Simulation summary

formula	symmetry	case	method	remark	surface formation energy [J/m^2]
WTiC2	R-3m, rhombohedral	(11-20)-oriented surface, 7.6 Å thick	PBEsol	-	3.43
B2NP	R3m, rhombohedral	(11-20)-oriented surface, 8.7 Å thick	PBEsol	-	0.61
2H-ScCuO2	P63/mmc	(11-20) surface, 6.5 Å film	rigid-ion Morse (force field)	-	1.13
Ta2NbSi6	C222, orthorhombic	(001)-oriented surface, 6.6 Å thick	r2SCAN	doubtful: it includes the strain energy of another functional's geometry	2.53